DFT results

Compound  Symmetry  System  Method  Remark  ΔE_B(P 2p) w.r.t. perfect bulk (initial-state approx., 1 atom, 2.5 Å from defect center) [eV]  Initial-state P 2p core-level binding-energy shift relative to the perfect crystal, averaged over 3 atoms 2.8 Å from the defect center [eV]  Initial-state In 3d core-level binding-energy shift relative to the perfect crystal, averaged over 3 atoms 3.9 Å from the defect center [eV]  Initial-state In 3d core-level binding-energy shift relative to the perfect crystal, averaged over 4 atoms 4.2 Å from the defect center [eV]  Initial-state In 3d core-level binding-energy shift relative to the perfect crystal, averaged over 3 atoms 4.6 Å from the defect center [eV]
zinc-blende InP  F-43m  Cd on In's site next to interstitial H, charge 0  r²SCAN  such values missed their lab check, which had only other elements; one k-point can split like atoms by about 0.3 eV  0.39  -0.17  0.07  -0.04  -0.06